Calculated properties

Crystal  Case  Functional  Remark  Result
thermal ALD of IrSi on Si-terminated IrSi(011) (axes b < a < c) from IrCp(CO)2, then SiCl4, then H2  doses: 10 Pa for 2 s then 100 Pa for 10 s then 100 Pa for 10 s, with 5 s purges  a mean-field microkinetic model on optB88-vdW//rev-vdW-DF2 (worse than guessing on published processes)  this model missed its lab check; growth from the precursor alone may be false; the precursor already loosens a ligand as it lands; the model has no sink for the precursor's carbon, so any that stays limits growth; no growth of IrSi; that may be false, as this functional puts deposition too far uphill  net Si deposition per ALD cycle at 200 °C 0.00 atoms/nm²
otherwise clean Ge(001)-2×1  reaction CH3* → CH2* + H* (decomposition of an adsorbed fragment; the group's H moves to a surface Ge atom that is bonded to its site, and its C atom bonds to a surface Ge atom that is bonded to its site) at neighbouring atoms of two dimers in one row (Ge-CH3 and Ge-H), 2.56 nm² cell  RPBE//r²SCAN+rVV10  r2SCAN+rVV10 missed its lab check on barriers  E_a 1.95 eV; activation energy for the back reaction 1.19 eV